r²SCAN predicts that the (310) face of orthorhombic iridium silicide (Ir₃Si₄) [Pnma] has a work function φ of 4.8 eV. GGA-PBEsol predicts that the (100) surface of Hf5N4Te4 [P2/m] has a work function φ of 4.6 eV. r²SCAN predicts that the (010) face of orthorhombic TiPt₂Cd intermetallic [Pmmn] has a work function φ of 4.4 eV. r²SCAN gives the (100) C15 ZrZn₂ surface [Fd3̄m] a work function φ of 3.6 eV. r²SCAN gives the (10-11) surface of RhSi [P63/mmc] a work function φ of 4.5 eV. r²SCAN gives the (101̄0) face of hexagonal Zr₂Co₃Al intermetallic [P6₃/mmc] a work function φ of 3.9 eV. r²SCAN predicts that the (101) face of tetragonal Ni₄Rh intermetallic [I4/m] has a work function φ of 4.5 eV. r²SCAN gives the (101̄) face of monoclinic Co₃Sn₄ intermetallic [C2/m] a work function φ of 4.4 eV. r²SCAN predicts that the (0001) face of trigonal mercury zirconium nitride (Hg₄Zr₈N₇) [P3̄m1] has a work function φ of 4.4 eV. r²SCAN predicts that the (111) face of cubic TiFeIr₂ intermetallic [Fm3̄m] has a work function φ of 3.7 eV. r²SCAN gives the (0001) trigonal Ti₅Ta₂Si₂N₁₀ surface [P3̄m1] a work function φ of 5.3 eV. r²SCAN gives the (111) orthorhombic Sc₂BO surface [Cmcm] a work function φ of 2.8 eV. r²SCAN gives the (001) tetragonal Hf₅BN₄ surface [I4/m] a work function φ of 2.6 eV. r²SCAN gives the (112) face of orthorhombic BaMg₂Pd intermetallic [Cmcm] a work function φ of 2.8 eV. r²SCAN predicts that the (010) face of orthorhombic niobium vanadium oxide (NbV₂O₆) [Pmn2₁] has a work function φ of 5.5 eV. r2SCAN+rVV10 gives the (0001) rhombohedral Nb₄C₃Sb₂ surface [R3̄m] a work function φ of 4.5 eV.